Calculated properties

wurtzite gallium nitride, (B_Ga–Si_Ga) defect complex / HSE / binding energy of the complex for E_F at the VBM (energy cost of separating the pair): -0.12 eV / binding energy of the complex for E_F at midgap (energy cost of separating the pair): -0.07 eV / binding energy of the complex for E_F at the CBM (energy cost of separating the pair): -0.07 eV / binding energy of the complex for neutral defects (energy cost of separating the pair): -0.07 eV